Simulation summary

Cs28HgZn7P14 (R-3) | HSE06 | calculated electronic band gap 1.52 eV
NO2SrTa (Cc) | r2SCANh | calculated electronic band gap 2.33 eV [expt.: NO2SrTa (perovskite, I4/mcm): optical gap = 2.1 eV (powder, from absorption onset wavelength, diffuse reflectance)]
SiBS3 (Cmc21) | HSE06+D3 | calculated electronic band gap 2.47 eV
RbTlEr4Ta2W4O24 (P21) | PBE0 (remark: 4f levels left out) | calculated electronic band gap 6.56 eV